Computed values

reaction Rh(hfac)* + O* → Rh(CF3C(O)CC(CF3)O)* + OH* on Rh(111), hfac: hexafluoroacetylacetonate by RPBE//rev-vdW-DF2 -> activation energy relative to the separately adsorbed reactants 1.95 eV
silicon-rich hydrogenated amorphous silicon nitride (SiN:H) with 13% H (modelled as Si52N56H16), one H2O molecule by r2SCAN+rVV10 (remark: not checked against measurements; the glass is a bond-switching model; for the intact gas, which may also react with the glass; may be too low, as a cell with no path isn't counted) -> barrier to permeation (highest point of the easiest path through the glass, relative to the free gas, median from one cell) 4.20 eV, barrier to permeation with zero-point energy (highest point of the easiest path through the glass, relative to the free gas, median from one cell) 4.28 eV, barrier to diffusion (highest point of the easiest path through the glass, relative to the lowest site, median from one cell) 4.82 eV, barrier to diffusion with zero-point energy (highest point of the easiest path through the glass, relative to the lowest site, median from one cell) 4.79 eV
3C-SiC crystal (F-43m) with 3.0×10²¹ tellurium atoms per cubic centimeter incorporated on 6.25% of its carbon sites, periodic array of neutral dopants, at the undoped r2SCAN lattice, site symmetry -43m by r2SCAN meta-GGA (remark: not checked against measurements) -> average bond length around Te 2.370 Å, displacement Δr of Te relative to the host lattice site 0.00 Å, average first-nearest-neighbor (1NN) distance at the host site prior to substitution 1.887 Å
hexagonal copper(II) sulfide, r2SCAN structure by LAK + Boltzmann transport with a constant mean free path (remark: the same calculation in r2SCAN missed its lab check; so anisotropic that a polycrystal's value can lie far from the mean) -> single-band carrier concentration at 295 K from the absolute value of the mean RH 1.30 ×10²² cm⁻³, μH(295 K) per nm of mean free path 2.18 cm²/Vs
amorphous In-Ga-Zn oxide (In:Ga:Zn = 1:2:1), Zn atom (neighbours O at 1.86, 1.87 and 1.94 Å; nearest metal Zn at 2.78 Å; 2.64 Å from the defect) at interstitial H (charge 0; as H on metal; nearest metals Zn at 1.7 Å, Zn at 2.6 Å, Ga at 2.9 Å, Ga at 3.2 Å and Zn at 3.3 Å) by LAK on r2SCAN geometries (remark: a learned potential made the glass; the structure isn't a minimum in HSE06; the isotropic part lacks core polarization; this form is never the stable one in HSE06) -> isotropic ⁶⁷Zn hyperfine coupling constant -19.7 MHz, smallest-magnitude ⁶⁷Zn A-tensor principal component -19.2 MHz, ⁶⁷Zn hyperfine tensor eigenvalue of second-largest magnitude -19.4 MHz, ⁶⁷Zn hyperfine principal value (largest in magnitude) -20.5 MHz
an O vacancy near the interface of SiO2 on 4H-SiC(11-20), 1.7 Å into the amorphous SiO2 from interface 2, at a site bonded to 2 Si by TASK (remark: one site in one model; the defect moves or rebonds away from this site; the same calculation in HSE06 missed its lab check) -> thermodynamic transition level ε(+2/0) relative to the 4H-SiC valence band maximum 0.80 eV
an isolated pair of neutral Co and In atoms, lowest electronic state found, spin-unrestricted by scalar-relativistic r2SCAN -> net number of unpaired spins at a separation of 0.35 Å 2, net number of unpaired spins at a separation of 0.4 Å 2, net number of unpaired spins at a separation of 0.5 Å 0.00, net number of unpaired spins at a separation of 0.6 Å 0.00, net number of unpaired spins at a separation of 0.7 Å 0.00, net number of unpaired spins at a separation of 0.8 Å 2
amorphous InGaZnO4 cooled from the melt at 3 K/ps, In atom (bonded to 6 O; 3.14 Å from the defect) at interstitial H (charge -1; as a hydroxyl; nearest metals Ga at 2.4 Å, Ga at 2.4 Å, In at 2.6 Å, In at 2.7 Å and In at 2.9 Å) by r2SCAN meta-GGA (remark: not checked against measurements; a learned potential made the glass; metals trap two of the electrons, and in HSE06 such forms are almost never as stable as charge +1; without the cell's charged background, about 0.2 eV higher per unit of positive charge; with the core hole its sign may differ) -> initial-state contribution to the In 1s binding energy shift from the average over In atoms in the defect-free film -0.53 eV, In 1s binding energy shift without final-state effects, relative to the same atom in the absence of the defect -0.28 eV
SiH2I on the Ni/Si-terminated NiSi(111) surface at an initial Si adatom coverage of 2.6 nm⁻², 1.16 nm² cell by rev-vdW-DF2 -> net Bader charge of the adsorbate 0.01 e, adsorbate-induced work function change -0.02 eV, highest unscaled harmonic adsorbate frequency ω_max 2155 1/cm
bare monoclinic HfO2(-111), ordered monolayer of the sulfonic acid C6H6O3S (R-SO3H → RSO3* + H*, R = phenyl, H* on a surface anion), 4.58 molecules per nm², 2 per cell by optB88-vdW on rev-vdW-DF2 geometries (remark: this kind of calculation missed its lab check; such changes were mostly too negative) -> work function shift ΔΦ on coating (vacuum-level step, excluding band bending) -1.64 eV
SiHCl3 adsorbed on the Si-terminated TaSi2(10-12) surface by detailed balance with unit sticking on rev-vdW-DF2 (remark: this method missed its lab check on binding energies; some starts fell apart, so it may be short-lived) -> log10(k_des/s⁻¹) at 200 °C 12.2, log10(k_des/s⁻¹) at 300 °C 12.8, log10(k_des/s⁻¹) at 400 °C 13.1
α-cristobalite SiO2(101) with a single-silanol density of 4.9 nm⁻², band of the wag of NH2 bonded to Hf (mixed with the Hf-N stretch of NH2 bonded to Hf; one mode per cell) at the reacting site after the step O-HfCl3* + NH3 → O-HfCl2(NH2)* + HCl (earlier: HfCl4 binds at O-H and loses Cl as HCl), 1.6 nm² cell by r2SCAN+rVV10 (remark: the product may have lower forms; less sure, as it couples to atoms that were held) -> proportion of the band due to the named motion 59 %
reaction Al(CH3CH(CH2)CH3)2* → Al(CH3CH(CH2)CH3)* + CH3CH(CH2)CH3* on Al-terminated RuAl(100) by optB88-vdW//rev-vdW-DF2 (remark: the same calculation in rev-vdW-DF2 missed its lab check) -> barrier height from the adsorbed reactant to the transition state 0.56 eV
gaseous TiCpBr, name: bromo(cyclopentadienyl)titanium by ωB97M-V//ωB97X-D3(BJ) -> energy change of the cation on relaxation from the neutral geometry -0.10 eV
Nb_Hf in free-standing monolayer 1T-HfS2 by HSE06 hybrid DFT (remark: such values missed their lab check) -> charge-state transition level (1−/2−) referenced to the VBM 2.46 eV, charge-state transition level (1−/2−) under the CBM -0.28 eV, (-1/-2) transition level referenced to vacuum -4.59 eV
dissociation of an isolated CH2BrI molecule into CHBrI and H⁻ upon capture of a free electron by ωB97M-V//ωB97X-D3(BJ) (remark: not checked against measurements) -> thermochemical threshold Eth(0 K) 3.35 eV